First-principles data

Compound; Symmetry; Functional; Percentage of the positive CTE contribution offset by negative-Grüneisen modes at 300 K (r2SCAN+U) [%]; Average linear thermal expansivity at T = 300 K from a full QHA calculation with r2SCAN+U [ppm/K]; r2SCAN+U thermoelastic relaxation strength Δ at 300 K [parts per thousand]
BaMn2O4; P21/m; r²SCAN+U; 0.00; 14.4; 17.23